Computed values

crystal & space group & theory & remark & net spin moment [μB per atom] \\
\hline
TlTbF4 & P3m1 & r2SCAN & 4f moments left out & 0.00 \\
hexagonal PtPb & - & r2SCAN & - & 0.00 \\
Y$_{6}$Sc$_{7}$Te$_{14}$ & R-3 & r2SCAN & - & 0.00 \\
Ba$_{3}$SrGa$_{3}$Al$_{3}$O$_{12}$Te & R3c & r2SCAN & - & 0.00 \\
Sr7LaV4O16 & P4mm & r2SCAN & the magnetic order is undecided & 0.01 \\
La$_{2}$ZnSb$_{4}$ & P-4m2 & PBEsol & - & 0.00 \\
B$_{21}$O$_{24}$N$_{5}$ & C2 & HSE06 & - & 0.00 \\
ZrTi$_{3}$N$_{3}$ & R3m & r2SCAN & - & 0.00 \\
LiPo$_{4}$Te$_{3}$ & P4/nmm & r2SCAN+rVV10 & - & 0.00 \\
rutile hafnium(IV) oxide & - & r2SCAN0 & - & 0.00 \\
TlBaSn2O6 & Fm-3m & r2SCAN+rVV10 & - & 0.00 \\
PbSn$_{3}$Te$_{4}$ & Pm-3m & r2SCAN+rVV10 & - & 0.00 \\